Simulation summary

PET-OMat-S (machine-learned potential) predicts that the Co2La6Ni(11-20) surface (space group P-31m, trigonal) (10.3 Å film) has a surface energy of 0.7 J/m².
MACE-MPA-0 (machine-learned potential) gives the Au4Nb(0001) surface (space group R-3m, rhombohedral) (11.9 Å film) a surface energy of 0.6 J/m².